First-principles data

## hydroxylated (101) face of α-cristobalite SiO2 with 4.9 OH nm⁻² present as single silanols, band of the Si-O stretch of OH bonded to Si (mixed with the bend of OH bonded to Si; motion of the slab's own bonds; one mode per cell) at the reacting site before the step O-Hf(OMe)3* + H2S → O-Hf(OMe)2(SH)* + MeOH (earlier: Hf(OMe)4 monomer binds at O-H and loses OMe as MeOH), lateral cell size 1.6 nm²
r2SCAN+rVV10 results
remark: not checked against measurements
absolute IR intensity A per cell (E-field perpendicular to the surface): 1.0 km/mol